According to AM05, KNaCuAs [P21/m] has a theoretical largest energy gap near the Fermi level of 0.779 eV and a theoretical electronic gap between occupied and empty levels of 0.779 eV.
At the r2SCAN+D3(BJ)-ATM level, a neutral oxygen vacancy defect in tetragonal YAlO₂S [P4mm] (40 atoms per supercell, pure elements as reference) shows an E_form of 6.65 eV.
According to PBEsol, monoclinic Ca₃Hf₂SnN₆ [C2/m] has a volume of 12.9 Å³ per atom.
At the HSE06 level, the (100) surface of monoclinic LaHfNbN₃ [P2₁/m] (slab thickness = 5.6 Å) shows a mean density of states in a window of roughly ±0.2 eV centred on EF of 0.313 states/eV per atom.
According to r2SCAN, tetragonal YCu₄P₂ [P4₂/mnm] has a cell parameter a of 7.212 angstrom, a c lattice constant of 3.777 angstrom, a mass density of 6.847 g cm⁻³, an average nearest-neighbor distance of 2.396 angstrom and a minimum interatomic distance of 2.316 angstrom.
At the PBEsol level, a neutral Al vacancy in SrAlSi2 [P-3m1] (32-atom cell, from the pure elements) shows an E_form of 2.35 eV.
According to SOGGA, the (001) surface of Sr2Ga3 [Cmcm] (10.8 Å film) has a work function Φ of 3.18 eV.
According to SevenNet-l3i5 (machine-learned potential), tetragonal Sc₅ZrAu₄ [P4/mmm] has a GH of 22.84 GPa, a Young's modulus E in the Hill approximation of 63.40 GPa, an elastic stiffness c11 of 118.8 GPa, an elastic stiffness c12 of 77.58 GPa, an elastic stiffness c13 of 84.21 GPa and an elastic stiffness c33 of 118.8 GPa.
At the PBEsol level, a neutral N vacancy in pyrite-type PdN2 [Pa-3] (48-atom cell) shows a theoretical electronic gap between occupied and empty levels of 0.000 eV.
At the optB88-vdW level, orthorhombic IrIn₂BiO₈ [Cmmm] (remark: not the ground state) shows a mean density of states in a window of roughly ±0.4 eV centred on EF of 0.298 states/eV per atom, a degree of spin polarisation around EF of 13.25 % and a maximum local spin moment of 0.643 μ_B.
According to SCAN+rVV10, K2Rb2CdP2 [R3m] has a volume of 37.5 Å³ per atom.
At the PBEsol level, EuCd11 [I41/amd] shows a cell parameter a of 11.79 angstrom and a c lattice constant of 7.599 angstrom.
According to r2SCAN, a neutral cobalt vacancy defect in tetragonal RuCo₂Al₃ [P4/mmm] (24 atoms per supercell, pure elements as reference) has an E_form of 1.40 eV.
According to LDA, the (112̄0) surface of hexagonal CaY₃ [P6̄m2] (slab thickness = 7.2 Å) (remark: doubtful: it includes the strain energy of another functional's geometry) has a surface energy γ of 1.14 J/m^2.
According to PET-OMat-S (machine-learned potential), monoclinic Fe₂Pt₅Ni₃ [C2/m] has a volume of 13.2 Å³ per atom.
According to BEEF-vdW, the (112̄0) surface of trigonal TiNiAl₂ [P3m1] (slab thickness = 5.6 Å) has a theoretical band gap of 0.00 eV.
At the r2SCAN level, the (101) surface of tetragonal CaPd₄Sn₂ [I4/mcm] (slab thickness = 5.8 Å) shows a mean density of states in a window of roughly ±0.2 eV centred on EF of 0.391 states/eV per atom.
According to HSE06, substitutional antimony on the selenium site (next to 1 Cd and 3 Zn) in rhombohedral Cd₂Zn₅S₅Se₂ [R3m] (x_Sb = 25%) has a theoretical electronic gap between occupied and empty levels of 0.000 eV.
At the HSE12s level, monoclinic CdGeBr₄ [C2/m] shows an electron effective mass of 0.47 m_e.
According to PBEsol, a neutral Cu-on-Cr antisite in CuCrO2 [C2/m] (32-atom cell, from the pure elements) has an E_form of 3.52 eV.
According to EV93, the (100) surface of orthorhombic iron(II) selenate (FeSeO₄) [Pmn2₁] (slab thickness = 11.9 Å) (remark: not the ground state) has a maximum local spin moment of 3.643 μ_B.
According to LDA+SOC, orthorhombic CaPdAuAl₂ [Fmm2] has a mean density of states in a window of roughly ±0.4 eV centred on EF of 0.480 states/eV per atom.
At the r2SCAN+SOC level, tetragonal YPtAg₂ [I4/mmm] shows a ΔHf of -0.58 eV per atom.
According to HSE06, a neutral aluminum vacancy defect (next to 8 Co) in tetragonal Co₃NiAl₄ [P4/mmm] (32 atoms per supercell) has a maximum local spin moment of 1.052 μ_B.
At the OFR2 level, the neutral boron interstitial in tetragonal WPdNi₂Ge₂ [P4mm] (24 atoms per supercell) shows a mean density of states in a window of roughly ±0.4 eV centred on EF of 0.642 states/eV per atom.
According to vdW-DF-cx, trigonal B₃P₂As [P3m1] has a theoretical largest energy gap near the Fermi level of 1.101 eV and a theoretical electronic gap between occupied and empty levels of 1.101 eV.
At the vdW-DF-cx level, a neutral O interstitial in TaNb2WSe8 [Pmm2] (24-atom cell) (remark: doubtful: the cells may differ in a second way, such as a distortion that only some of them made, so their differences needn't come from the stated change) shows a mean density of states in a window of roughly ±0.4 eV centred on EF of 0.444 states/eV per atom.
At the PET-OMAD-S (machine-learned potential) level, monoclinic SrAuSbSe₃ [P2₁/m] shows a ΔHf of -0.76 eV per atom.
According to PBEsol, the (110) surface of Au3InSb2 [I4/mmm] (11.2 Å film) has a mean density of states in a window of roughly ±0.2 eV centred on EF of 0.477 states/eV per atom.
At the PBEsol level, the (110) surface of cubic TiTcCoSn [F4̄3m] (slab thickness = 8.7 Å) shows a mean density of states in a window of roughly ±0.2 eV centred on EF of 0.799 states/eV per atom.
According to r2SCAN+rVV10, the (112̄0) surface of trigonal Hf₂Ni₄ZnAl [P3̄m1] (slab thickness = 10.1 Å) has a mean density of states in a window of roughly ±0.2 eV centred on EF of 0.633 states/eV per atom.
According to PBEsol, substitutional lithium on the nickel site in tetragonal NiCu₃ [I4/mmm] (substitution level 1/8) has a mean density of states in a window of roughly ±0.4 eV centred on EF of 0.538 states/eV per atom.